compound	symmetry	system	functional	remark	result
P63/mmc Sm(0001) on Pnma TiSi(001)	-	-	r2SCAN+rVV10	-	separation work 2.94 J m-2; shortest distance across the interface 2.92 angstrom; V_CPD -0.668 eV
Ti6AlSn	P21/m	-	r²SCAN	-	net spin moment 0.00 μ_B/atom
hexagonal NbN(101̄0)/tetragonal Ba₄Sb₂O(001)	-	-	r2SCAN+rVV10 with HSE06 band edges	this method failed a lab check: a barrier's change between two metals on one substrate	n-type Schottky barrier 1.29 eV; p-type Schottky barrier -0.337 eV
P63/mcm Hf5Si3(10-10) on P-6m2 WC(10-11)	-	-	r2SCAN+rVV10	-	separation work 4.31 J m-2; shortest distance across the interface 2.38 angstrom; V_CPD -0.530 eV
HfSe₂/ZrSe₂ van der Waals heterostructure	-	-	HSE06 with r2SCAN's spin-orbit shift	-	calculated band gap E_g of the bottom layer 1.08 eV; calculated band gap E_g of the top layer 1.13 eV
I-42d CaGeN2(101) on Fm-3m Rb2Te(111)	-	-	r2SCAN+rVV10	-	separation work 0.726 J m-2; shortest distance across the interface 2.73 angstrom; interfacial dipole energy 0.349 eV
tetragonal Zr₂Ge	I4/mcm	-	r²SCAN	-	formation energy from the elements -0.81 eV/atom
Mg0.3125Zn0.6875O/ZnO on ZnO(10−10)	-	-	HSE06 + spin-orbit coupling	this method failed a lab check: barrier for holes	valence band discontinuity ΔE_v (positive if higher in the first layer) -0.252 eV
fcc Ag(100) on top of cubic ZrC(100)	-	-	r2SCAN+rVV10	-	separation work 1.77 J m-2; shortest distance across the interface 2.28 angstrom; V_CPD 0.0923 eV
rhombohedral Bi(011̄2) on top of monoclinic Mg₃P₂O₈(011)	-	-	r2SCAN+rVV10	-	shortest distance across the interface 2.65 angstrom; interfacial dipole energy -0.185 eV
orthorhombic BaMg₅Sn₂	Immm	(010) face	r²SCAN	-	E_vac − E_F 2.95 eV
hexagonal MoN(101̄1) on top of hexagonal WC(101̄1), lattice match 3	-	-	r2SCAN+rVV10	-	separation work 6.48 J m-2; shortest distance across the interface 2.10 angstrom; V_CPD -0.316 eV
Ni with Pd in solid solution (500 K)	-	-	r²SCAN	-	grain boundary segregation free energy -0.401 eV; segregation energy at the most favorable site -0.669 eV; volume change per solute atom 5.12 Å3
tetragonal Sn(100) on top of cubic YSb(100)	-	-	r2SCAN+rVV10	-	separation work 0.755 J m-2; shortest distance across the interface 2.98 angstrom; V_CPD 0.0141 eV
1L MoSi₂N₄ in contact with Ti₃C₂Cl₂	-	-	r2SCAN+rVV10 with HSE06 band edges	this method failed a lab check: a barrier's change between two contacts, against spectra	n-type Schottky barrier 1.24 eV; p-type Schottky barrier 1.14 eV
CaBi2Ta2O9	Cmc21	-	r²SCAN	-	ρ_calc 8.54 g/cm³; ΔE vs. competing phases -25 meV per atom; E_coh 6.02 eV/atom
trigonal TiSe₂(0001) on top of AlB2-type YSi₂(101̄1)	-	-	r2SCAN+rVV10	-	separation work 0.665 J m-2; shortest distance across the interface 2.51 angstrom; V_CPD 1.38 eV
CdS₀.₄₃₇₅Te₀.₅₆₂₅–Hg₀.₆₈₇₅Cd₀.₃₁₂₅Se₀.₈₁₂₅Te₀.₁₈₇₅ heterointerface, pseudomorphic on Hg₀.₄₃₇₅Zn₀.₅₆₂₅Te(110)	-	-	HSE06 + spin-orbit coupling	-	conduction band discontinuity ΔE_c (positive if higher in the second layer) -1.00 eV; valence band discontinuity ΔE_v (positive if higher in the first layer) -0.146 eV; calculated band gap E_g of the first layer 1.21 eV; calculated band gap E_g of the second layer 0.0637 eV
AlAs–AlP heterointerface, pseudomorphic on AlAs₀.₂₅P₀.₇₅(001)	-	-	HSE06 + spin-orbit coupling	-	conduction band discontinuity ΔE_c (positive if higher in the second layer) -0.211 eV; valence band discontinuity ΔE_v (positive if higher in the first layer) 0.613 eV; calculated band gap E_g of the first layer 1.75 eV; calculated band gap E_g of the second layer 2.15 eV
Pm-3n V3Ge(100) on Fm-3m Al(110), fit 3	-	-	r2SCAN+rVV10	-	separation work 3.52 J m-2; shortest distance across the interface 2.51 angstrom; V_CPD -0.438 eV
WSi₂N₄/ZrNCl van der Waals heterostructure	-	-	r2SCAN+rVV10	-	adhesion energy 17.3 meV/Å^2; interlayer separation 3.25 angstrom; interface dipole potential step 0.00748 eV
Pm-3m ErMg(110) on P4mm PbTiO3(100)	-	-	r2SCAN+rVV10	-	shortest distance across the interface 2.02 angstrom; interfacial dipole energy 0.142 eV
Zr₃Ni/amorphous HfO₂ stack	-	-	r²SCAN	a learned potential made the glass	metal work function after separation from the dielectric 3.37 eV; work of separation W_sep without relaxation 3.44 J m-2
P42/nmc HgI2(001) on Fm-3m Rb2SnCl6(100)	-	-	r2SCAN+rVV10	-	separation work 0.105 J m-2; shortest distance across the interface 3.51 angstrom; interfacial dipole energy 0.0428 eV